With DFT-r2SCAN, we obtain for an O atom (bonded to 1 In, 1 Ga and 1 Zn; 3.88 Å from the defect) at an O vacancy (charge 0; the missing O was bonded to 1 Ga and 3 Zn; nearest metals Ga at 1.5 Å, Zn at 1.5 Å, Zn at 2.6 Å, Zn at 2.7 Å and Ga at 3.6 Å) in a-InGaZnO4 (remark: such values missed their lab check; a learned potential made the glass) a C_Q (e²qQ/h) of ¹⁷O of 5.26 MHz and an asymmetry parameter of the nuclear quadrupole interaction of 0.26.